Formula, Case, Method, Remark, Result
amorphous SiO2 surface with 4.1 OH groups per nm², "band of the antisymmetric Si-O stretch of O bonded to two Si (the lower in wavenumber of 2 such; one mode per cell) at the reacting site after the step O-H* + O-SiMe2(NMe2)* → (O)2SiMe2* + HNMe2 (earlier: SiMe2(NMe2)2 binds at O-H and loses NMe2 as HNMe2), in-plane cell area of 1.5 nm²", rev-vdW-DF2, "one small patch, and a learned potential made the glass; the product may have lower forms", average bond length for the stretching mode 1.662 Å
clean Ir(111), "band of the Ir-C stretch of CH3 bonded to Ir (one mode per cell) at the reacting site after the step SiMe3* → SiMe2* + Me* (earlier: SiMe3(NMe2) dissociates at its bond to NMe2), in-plane cell area of 1.0 nm²", r2SCAN+rVV10, the product may have lower forms, average bond length for the stretching mode 2.118 Å; bond-parallel Cartesian force constant k∥ between the two bonded atoms 7.8 eV/Å²
β-Si3N4(0001) with 6.0 OH and 6.0 NH per nm², "band of the O-H stretch of OH bonded to Si (one mode per cell) at the reacting site after the step O-H* + HfCl4 → O-HfCl3* + HCl, 1.5 nm² cell", r2SCAN+rVV10, the product may have lower forms, average bond length for the stretching mode 0.962 Å; bond-parallel Cartesian force constant k∥ between the two bonded atoms 49.6 eV/Å²
amorphous InGaZnO4 with 6.9 OH per nm², "band of the O-H stretch of OH bonded to Ga and In (one mode per cell) at the reacting site before the step O-H* + Si(OEt)4 → O-Si(OEt)3* + EtOH, 1.2 nm² cell", PBEsol, "one small patch, and a learned potential made the glass", average bond length for the stretching mode 0.975 Å
H-terminated Si(100)-(2×1) (one H per dimer atom), "band of the symmetric B-Cl stretch of Cl bonded to B (mixed with the Si-B stretch of B bonded to two Cl and Si; motion of the slab's own bonds; the lower in wavenumber of 2 such; one mode per cell) at the reacting site after the step Si-H* + BCl3 → Si-BCl2* + HCl, in-plane cell area of 1.2 nm²", r2SCAN+rVV10, the product may have lower forms, average bond length for the stretching mode 1.750 Å; bond-parallel Cartesian force constant k∥ between the two bonded atoms 17.1 eV/Å²
amorphous HfO2 surface with 6.7 OH groups per nm², "band of the antisymmetric Hf-O stretch of O bonded to three Hf (mixed with the skeletal bend at Hf bonded to two Cl and four O; Hf-O stretch of O bonded to two Hf; one mode per cell) at the reacting site after the step O-H* + O-HfCl3* → (O)2HfCl2* + HCl (earlier: HfCl4 binds at O-H and loses Cl as HCl), in-plane cell area of 1.2 nm²", rev-vdW-DF2, "one small patch, and a learned potential made the glass; the product may have lower forms", average bond length for the stretching mode 2.036 Å